Calculated properties

At the LDA level, CaMgSn2O6 (space group #146) (remark: doubtful: it includes the strain energy of another functional's geometry) shows a mixing energy relative to CaSnO3 and MgSnO3 in the R-3 structure of 12.57 meV atom⁻¹.